Computed values

transition state for the gas-phase protolysis reaction MoOCl₃F + HF → MoOCl₂F₂ + HCl, singlet path | ωB97X-D3(BJ) | Mo-Cl distance (breaking bond): 2.65 Å | Mo-Cl Mayer bond order (breaking bond): 0.58 | H-F distance (breaking bond): 1.15 Å | H-F Mayer bond order (breaking bond): 0.46 | Mo-F distance (forming bond): 2.12 Å | Mo-F Mayer bond order (forming bond): 0.42
product complex for the gas-phase silylation reaction MoCl₄ + Si₂Cl₆ → Mo(SiCl₃)Cl₃ + SiCl₄, triplet | ωB97X-D3(BJ) | Mo-Cl distance (bond that the reaction breaks): 4.26 Å | Mo-Cl Mayer bond order (bond that the reaction breaks): 0.00 | Si-Si distance (bond that the reaction breaks): 5.41 Å | Si-Si Mayer bond order (bond that the reaction breaks): 0.00 | Mo-Si distance (bond that the reaction forms): 2.43 Å | Mo-Si Mayer bond order (bond that the reaction forms): 1.02
the product complex of the gas-phase ligand exchange MoOCl4 + Ga(CH3)3 → MoO(CH3)Cl3 + Ga(CH3)2Cl, singlet | ωB97X-D3(BJ) | Mo-Cl distance (bond that the reaction breaks): 2.67 Å | Mo-Cl Mayer bond order (bond that the reaction breaks): 0.52 | Ga-C distance (bond that the reaction breaks): 3.77 Å | Ga-C Mayer bond order (bond that the reaction breaks): 0.00 | Mo-C distance (bond that the reaction forms): 2.12 Å | Mo-C Mayer bond order (bond that the reaction forms): 1.10